DFT results

At the DFT-LDA level, tetragonal Sc2TiAs3 (#139) shows a calculated electronic band gap of 0.00 eV.

According to HSE06 hybrid DFT, tetragonal Zr2WGe2 (#127) has a calculated electronic band gap of 0.00 eV.

According to PBEsol+DMFT, orthorhombic Ba2Ti2O5 (#47) has a calculated electronic band gap of 0.00 eV.

According to rev-vdW-DF2, orthorhombic PbS (#63) (pressure: 2 GPa) has a calculated electronic band gap of 0.95 eV. As measured, PbS (phase not stated) at ambient pressure has a band gap of 0.41 eV (direct, bulk).

At the vdW-DF2 level, monoclinic Nb8Ni3Pt (#12) shows a calculated electronic band gap of 0.00 eV.

According to r2SCAN+D3(BJ), monoclinic Ti2PtSe6 (#12) (pressure: 6 GPa) has a calculated electronic band gap of 0.00 eV.

According to DFT (PBEsol), monoclinic Cu4AlGa2BS8 (#5) (-1.5% biaxial strain in (001), no Poisson relaxation) has a calculated electronic band gap of 1.59 eV.

At the N12 level, tetragonal ZrMn2Zn3 (#123) shows a calculated electronic band gap of 0.00 eV.

According to SOGGA, orthorhombic GeC (#44) has a calculated electronic band gap of 0.00 eV.

According to HSE06 hybrid DFT, tetragonal La4Ga2O (#139) has a calculated electronic band gap of 0.00 eV.

At the HSE06 hybrid DFT level, Ca2CoNi3 (C2/m) (+1.2% uniaxial strain along [010]) shows a calculated electronic band gap of 0.00 eV.

At the r2SCAN meta-GGA level, rhombohedral Cd4ZnS5 (#160) (+2.4% biaxial strain in (0001), no Poisson relaxation) shows a calculated electronic band gap of 1.53 eV.

According to HSE06 hybrid DFT, cubic Nb6FeRh (#200) has a calculated electronic band gap of 0.00 eV.

According to HSE06 hybrid DFT, rhombohedral ZnGeO3 (#167) (lattice parameters set to ZnSnO3 values) has a calculated electronic band gap of 1.64 eV.

At the PBEsol0 level, rhombohedral Sb6MoO12 (#148) shows a calculated electronic band gap of 3.59 eV.

At the r2SCAN+rVV10 level, tetragonal K3MnCl5 (#140) shows a calculated electronic band gap of 3.82 eV.

According to r2SCAN meta-GGA, Cs2PuCl6 (P-3m1) has a calculated electronic band gap of 1.15 eV.

At the HSE06 hybrid DFT level, body-centered cubic Ag3PO4 (+1.6% uniaxial strain parallel to [001]) shows a calculated electronic band gap of 1.79 eV.

According to optPBE-vdW, Sc2Ti3N4 (P-3m1) (+2% biaxial strain in the (0001) plane) has a calculated electronic band gap of 0.00 eV.

At the DFT-LDA level, rhombohedral MgZn3STe3 (#160) shows a calculated electronic band gap of 0.63 eV.

According to rVV10, C10H10I4N2Pt (C2/m) has a calculated electronic band gap of 0.35 eV.

According to LAK, GeSi7C2 (Cm) (on the lattice of SnSi7C2) has a calculated electronic band gap of 0.41 eV.

According to GW (G0W0 from PBEsol), AuCu (Pm-3m) (on the lattice of PdCu) has a calculated electronic band gap of 0.00 eV.

According to HSE06 hybrid DFT, Nb5Si3 (I4/mcm) (+3% uniaxial strain along [100]) has a calculated electronic band gap of 0.00 eV. In the lab, unstrained Nb5Si3 (I4/mcm) shows a band gap of 0 eV (metallic, no gap).

According to r2SCANh, ZnHfO3 (R-3) has a calculated electronic band gap of 5.60 eV.

At the GFN1-xTB (tight binding) level, 1T-NbSe2 (#164) (+1.2% uniaxial strain parallel to [11-20]) shows a calculated electronic band gap of 0.00 eV. Measurements on unstrained NbSe2 (2H, P63/mmc) find a band gap of 0 eV (a metal, no gap).

According to HSEsol, Rb2Ag2ZrSe4 (C222) (at 4 GPa) has a calculated electronic band gap of 2.44 eV.

According to GW (G0W0 from PBEsol), CsCl-type TiNi has a calculated electronic band gap of 0.00 eV. In experiments on TiNi (Pm-3m), the band gap is 0 eV (austenite, metallic, no gap).

According to r2SCAN meta-GGA, cubic WMnFeZn (#216) has a calculated electronic band gap of 0.00 eV.

At the HSE06+D3 level, triclinic C6H12N2PdS4 (#2) (pressure: 4.5 GPa) shows a calculated electronic band gap of 3.18 eV.

According to WC, PtNi3Ge2 (P4mm) has a calculated electronic band gap of 0.00 eV.

At the r2SCAN+D3(BJ) level, rhombohedral CdSb2S4 (#166) shows a calculated electronic band gap of 0.81 eV.